Crystal, System, Method, Relative energy of the S = 2 state with respect to the S = 1 state [kJ mol⁻¹], Relative energy of the S = 0 state with respect to the S = 1 state [kJ mol⁻¹]
gaseous Fe(tBu-dad)2, "from the crystal with space group Pnma, 4 formula units per primitive cell", r2SCAN on an unrelaxed geometry taken from a crystal, 49, 170